Within r²SCAN, O_i near the SiO2/4H-SiC interface on the polar c-plane faces (2.0 Å into the amorphous SiO2 from interface 2, the C face, (000-1), of 4H-SiC against SiO2, bonded to 1 O + 1 Si at charge 0, bonded to 2 Si at charge -2) (remark: one site in one model; shallow levels aren't counted; its rebonding leaves an atom further out short of a bond; its depth differs with its charge) is found to have an equilibrium defect charge at EF − EV = 0, referenced to the 4H-SiC valence band of 0.00 e and a q at EF = E_CBM (4H-SiC) of -2 e.